Calculated properties

vanadium dibromide (P-3m1), in the unit cell of VI2
functional: HSEsol
calculated band gap: 3.69 eV

ScZn2Se3F (P-6m2)
functional: GW (G0W0@PBE)
calculated band gap: 1.94 eV